Simulation summary

Q: What does DFT-HSE06 give for YScGe2O7 (C2) (remark: without LO-TO splitting)?
A: The highest zone-center phonon frequency is 937 cm-1.

Task: estimate the DFT-r2SCAN result for VCo3Al2 (P4/mmm) (under uniaxial strain of +2.4% in the [001] direction) (remark: doubtful: the cells may be in different spin or electronic states, so their differences needn't come from the stated change; without LO-TO splitting).
Answer: highest zone-center phonon frequency 370 cm-1

Task: estimate the DFT-r2SCAN result for Cu5Si (P-62m) (remark: without LO-TO splitting).
Answer: highest zone-center phonon frequency 299 cm-1

Task: estimate the DFT-r2SCAN result for B19 TiAu martensite (ε_biax = -3% in the (100) plane) (remark: without LO-TO splitting).
Answer: highest zone-center phonon frequency 239 cm-1

Q: What does DFT-r2SCAN give for ZnLa2SiO6 (R-3) (remark: without LO-TO splitting)?
A: The highest zone-center phonon frequency is 761 cm-1.

Q: What does DFT-PBEsol give for Ge2STe (R-3m) (remark: without LO-TO splitting)?
A: The highest zone-center phonon frequency is 234 cm-1.

Task: estimate the DFT-PBEsol result for Sn6O (P-31m) (remark: without LO-TO splitting).
Answer: highest zone-center phonon frequency 126 cm-1

Q: What does BEEF-vdW give for anti-CdI2-type Ti2O (P-3m1) (+4.5% shear strain between [11-20] and [1-100]) (remark: without LO-TO splitting)?
A: The highest zone-center phonon frequency is 483 cm-1.

Q: What does DFT-PBEsol give for PtCo2Al (I-4m2) (remark: without LO-TO splitting)?
A: The highest zone-center phonon frequency is 335 cm-1.

Task: estimate the SevenNet-l3i5+D3(BJ) (machine-learned potential) result for LiSr2AsO (P4/mmm) (remark: without LO-TO splitting).
Answer: highest zone-center phonon frequency 443 cm-1

Task: estimate the DFT-r2SCAN result for Ag2CdGeSe3Te (Cm) (ε_biax = -0.8% in the (010) plane) (remark: without LO-TO splitting).
Answer: highest zone-center phonon frequency 263 cm-1

Task: estimate the DFT-PBEsol result for Cu2ZnSiS2Te2 (C2) (ε_biax = +0.75% in the (001) plane) (remark: without LO-TO splitting).
Answer: highest zone-center phonon frequency 446 cm-1